DFT results

reaction Ru(CH2CHCHCH2)(PhEt)* → Ru(cyclo[C(CH2CH2)CHCHCHCHCH])(CH2CHCHCH2)* + H* on Ru(10-15), PhEt: ethylbenzene
functional: rev-vdW-DF2
remark: this method missed its lab check; DFT didn't follow the whole path; further bonds break past the saddle
activation energy from the adsorbed reactant: 0.72 eV
transition-state energy referenced to the vapour-phase reactant: -3.79 eV